Computed values

Q: What does DFT (r2SCAN) give for the Ti–Ga complex (Ti_Zr–Ga_Zr) in monoclinic zirconium(IV) oxide (charge -1, atom: Ga with 6 O at 1.93 to 2.47 Å, part of the defect)?
A: The QTAIM atomic charge of Ga in the ground state is 1.98 e.

Task: estimate the DFT (r2SCAN) result for the Be–As complex (Be_Ga–As_Ga) in ZB gallium monoarsenide (charge +1, atom: Ga with 4 As at 2.44 to 2.51 Å, 4.1 Å from the defect).
Answer: QTAIM atomic charge of Ga in the ground state 0.66 e and defect-induced change in the Bader charge on gallium -0.01 e